DFT results

r2SCAN meta-GGA run on an interstitial O2 molecule in amorphous In-Ga-Zn oxide (In:Ga:Zn = 3:2:1), at a site beside a void where it rests at charge 0 as a triplet O2 molecule, with O bonded to no metal, and O bonded to no metal, Fermi level at the conduction band minimum, against O2 gas (remark: a learned potential made the glass; not checked against measurements, and a related check on crystals missed; without dispersion; one site in one model) finished: charged-state formation energy (q = 0) = 1.06 eV, charged-state formation energy (q = -1) = 0.57 eV, charged-state formation energy (q = -2) = 0.30 eV
PBEsol on HSE06 geometries run on 4H-carborundum, zinc atom occupying a silicon lattice site, 4H polytype, charge +1, spin 3/2, on the hexagonal site of Si, about C3v symmetry, nucleus: Si with 4 C at 1.87 to 1.89 Å, 1.87 Å from the atom with the most spin, mean of 3 alike (remark: the isotropic part lacks core polarization) finished: ²⁹Si isotropic hyperfine coupling constant = 4.02 MHz, axial component b of the ²⁹Si hyperfine tensor (A∥ = a + 2b) = -0.49 MHz
rev-vdW-DF2 run on Ti in place of one Si atom 1.9 Å below the Co/Si-terminated CoSi2(110) surface (remark: this method missed its lab check on pure metals) finished: Ti_Si defect formation energy with chemical potentials from solid Ti and solid Si = -0.39 eV, energy of segregation from the corresponding site 3.8 Å deep to this site (negative if favorable) = -0.07 eV
LAK on r2SCAN geometries run on amorphous InGaZnO₄ generated with a cooling rate of 3 K/ps, O atom (of a hydroxyl; neighbours Ga at 1.94 Å (which has 4 O), Zn at 2.08 Å (4 O), In at 2.46 Å (5 O); H at 0.979 Å; 0.98 Å from the defect) at interstitial H (charge -1; as a hydroxyl; nearest metals Ga at 2.4 Å, In at 2.4 Å, Zn at 2.4 Å, In at 2.7 Å and Ga at 3.4 Å) (remark: such values missed their lab check; a learned potential made the glass; metals trap two of the electrons, and in HSE06 such forms are almost never as stable as charge +1; includes a lasting rearrangement of the glass) finished: ¹⁷O quadrupole coupling C_Q (eQV_zz/h) = -5.50 MHz, ηQ = 0.18
r2SCAN on HSE06 geometries run on monoclinic hafnium dioxide (P2₁/c), hafnium self-interstitial, charge +3, spin 1/2, about C1 symmetry, nucleus: O with 4 Hf at 2.02 to 2.23 Å, 2.02 Å from the atom with the most spin finished: electric quadrupole interaction constant eQV_zz/h of O-17 = -2.14 MHz, Voronoi atomic spin population ρ = 0.030 electrons
transition-state theory on rev-vdW-DF2//r2SCAN+rVV10 run on clean (110) surface of molybdenum, MoO2Cl2 adsorbed on a full inhibitor layer of methoxytrimethylsilane (bound by SiMe3(OMe) → SiC4H11O* + ½ H2; 2.6 per nm²), 1.54 nm² cell (remark: not checked against measurements; with estimated vibrations) finished: Arrhenius parameter Ea of molecular desorption at 400 °C = 3.97 eV, log10[k_des,mol (s⁻¹)] at 250 °C = -20.2, log10[k_des,mol (s⁻¹)] at 400 °C = -11.6, log10[k_des,mol (s⁻¹)] at 550 °C = -6.2
rev-vdW-DF2 run on dissociation step *CC(O)O → *CO₂ + *C on the (211) facet of Ir (remark: not checked against measurements) finished: reaction energy with each species adsorbed separately = -0.03 eV
B3LYP-D4/C-PCM run on third intermediate in the aqueous cleavage of the Si-N bond of Si(NH2)3-NHSi(NH2)3 (a cluster model of silicon nitride) by acid hydrolysis with H3O⁺, 3 further explicit waters, etchant at 1 mol/L, associative path; at this point: adduct finished: length of the Si–N bond to the leaving group = 1.735 angstrom, new Si–O bond length = 1.674 angstrom, angle subtended at the central atom by the added group and the leaving group = 118 °